Computed values

- SnGeSi (space group Pmm2, No. 25), under uniaxial strain of -1.5% in the [001] direction: GFN1-xTB (tight binding) elastic strain energy 0.818 meV per atom, uniaxial stress (+ tensile, − compressive) -0.718 GPa
- ScInN2 (space group Pm, No. 6), under uniaxial strain of -3% in the [100] direction: PBEsol elastic strain energy 11.14 meV per atom, uniaxial stress (+ tensile, − compressive) -9.911 GPa
- SnSi5C6 (space group P3m1, No. 156), +4.5% strain along [0001], no Poisson relaxation: PBEsol elastic strain energy 32.67 meV per atom, uniaxial stress (+ tensile, − compressive) 19.96 GPa
- PtPd3Ge2Si2 (space group Pm, No. 6), [100]–[010] shear strain: +2.25%: PET-MAD-S 1.6 (machine-learned potential) elastic strain energy 1.732 meV per atom, shearing stress 1.595 GPa
- In3P2As (space group P3m1, No. 156), -0.75% isotropic strain within the (0001) plane: GFN1-xTB (tight binding) elastic strain energy 1.007 meV per atom, mean in-plane stress σ∥ (positive = tensile) -0.803 GPa
- YNbPtZn (space group Pm, No. 6), +0.5% isotropic strain within the (001) plane: CHGNet 0.3.0 (machine-learned potential) (remark: doubtful: it relaxed to a cell whose proportions differ from the given one's by over 8%) elastic strain energy 0.474 meV per atom, mean in-plane stress σ∥ (positive = tensile) 0.750 GPa
- MnFeGaAs (space group P21, No. 4), +0.75% isotropic strain within the (010) plane: PET-OMat-S (machine-learned potential) elastic strain energy 0.975 meV per atom, mean in-plane stress σ∥ (positive = tensile) 1.518 GPa
- orthorhombic perovskite magnesium metagermanate, +3% strain along [001], no Poisson relaxation: rigid-ion Morse (force field) elastic strain energy 9.337 meV per atom, uniaxial stress (+ tensile, − compressive) 10.31 GPa
- Ba2TiSnO6 (space group P4mm, No. 99), +2% biaxial strain parallel to (001), zero out-of-plane strain: PBE (remark: doubtful) elastic strain energy 10.81 meV per atom
- In5PSb4 (space group R3m, No. 160), [0001]–[1-100] shear strain: +2.25%: PBE elastic strain energy 0.974 meV per atom, shearing stress 0.400 GPa
- La2Zr2O7 (space group Fd-3m), -3% uniaxial strain along [110], other dimensions held: PBEsol elastic strain energy 12.59 meV per atom, uniaxial stress (+ tensile, − compressive) -9.409 GPa
- Sn7Si5 (space group P3m1), -2.4% uniaxial strain along [11-20]: PBEsol elastic strain energy 2.754 meV per atom, uniaxial stress (+ tensile, − compressive) -1.376 GPa
- NbSnS4, sheet, +1.5% uniaxial strain in its plane, at right angles to a shortest lattice vector: PET-OMat-S (machine-learned potential) elastic strain energy 1.792 meV per atom, uniaxial stress as force per unit width (positive for tension) 0.969 N/m
- Ge (space group P43212), +2.4% uniaxial strain along [110], other dimensions held: GFN1-xTB (tight binding) elastic strain energy 4.567 meV per atom, uniaxial stress (+ tensile, − compressive) 2.672 GPa
- HfTiMo2C4 (space group C2/m, No. 12), under uniaxial strain of -3% in the [010] direction: PET-MAD-S 1.6 (machine-learned potential) elastic strain energy 11.12 meV per atom, uniaxial stress (+ tensile, − compressive) -10.92 GPa
- InAlSb2 (space group P-4m2, No. 115), -0.75% isotropic strain within the (001) plane: MACE-MPA-0 (machine-learned potential) elastic strain energy 0.637 meV per atom, mean in-plane stress σ∥ (positive = tensile) -0.417 GPa